Simulation summary

Ba₃ErSb₃ (barium erbium antimonide) (space group C2/c, no. 15) by HSE06 (remark: 4f levels left out) → calculated minimum vertical gap between the valence and conduction bands 0.91 eV, calculated Eg^SOC 0.61 eV, calculated Eg^dir (with SOC) 0.86 eV
Ba₂BeAs₂ (barium beryllium arsenide) (space group Ibam, no. 72) by HSE06 → calculated minimum vertical gap between the valence and conduction bands 1.12 eV, calculated Eg^SOC 1.05 eV
Sr₂MgO₂Cl₂ (space group I4/mmm, no. 139) by HSE06 → calculated minimum vertical gap between the valence and conduction bands 5.64 eV, calculated Eg^SOC 5.32 eV
Bi₂FeSnO₆ (bismuth iron tin oxide) (space group P2₁/c, no. 14) by HSE06 → calculated minimum vertical gap between the valence and conduction bands 3.05 eV, calculated Eg^SOC 2.48 eV
C₁₆H₁₂N₄O₄Zn (space group C2/c, no. 15) by HSE06 → calculated minimum vertical gap between the valence and conduction bands 4.09 eV, calculated Eg^SOC 4.04 eV
TiSnF₆ (titanium tin fluoride) (space group Fm-3m, no. 225) by HSE06 → calculated minimum vertical gap between the valence and conduction bands 3.92 eV, calculated Eg^SOC 3.91 eV, calculated Eg^dir (with SOC) 3.91 eV
Tl₂TcBr₂Cl₄ (space group I4/mmm, no. 139) by r²SCAN+rVV10 → calculated minimum vertical gap between the valence and conduction bands 1.96 eV, calculated Eg^SOC 1.68 eV
CuCr₂WO₈ (copper chromium tungsten oxide) (space group Cmmm, no. 65) by HSE06 → calculated minimum vertical gap between the valence and conduction bands 0.07 eV
Cs₇Fe₄S₈ (cesium iron sulfide) (space group Cc, no. 9) by HSE06 → calculated minimum vertical gap between the valence and conduction bands 2.25 eV
K₂TiBr₄Cl₂ (space group C2/m, no. 12) by HSE06 → calculated minimum vertical gap between the valence and conduction bands 2.67 eV, calculated Eg^SOC 2.60 eV
Ba11P10 (space group Immm) by HSE06 → calculated minimum vertical gap between the valence and conduction bands 1.28 eV, calculated Eg^SOC 1.21 eV
Fr₂NaRhF₆ (francium sodium rhodium fluoride) (space group Fm-3m, no. 225) by HSE06 → calculated minimum vertical gap between the valence and conduction bands 4.38 eV, calculated Eg^SOC 4.27 eV, calculated Eg^dir (with SOC) 4.27 eV